Computed values

Within HSE06 on r2SCAN+rVV10 geometries, Ce-doped polar orthorhombic HfO2 (Pca2₁) with Ce on 6.25% of cation sites ((111) film, -1% biaxial strain, Hf30Ce2O64 SQS cell, homogeneous polarization switching with polar and spacer layers interchanged) (remark: not checked against measurements; may be too low, as this method's own top may lie elsewhere; another path to the same state is lower) is found to have a polarisation switching barrier of 53.6 meV per formula unit.
wurtzite GaN with Sc on 33.3% of the cation sites (stress-free, one quasi-random Ga32Sc16N48 cell, lowest unconstrained path found for polarization reversal in 48 formula units) was studied in DFT-LDA (remark: not checked against measurements), where its polarisation switching barrier equals 87.1 meV per formula unit.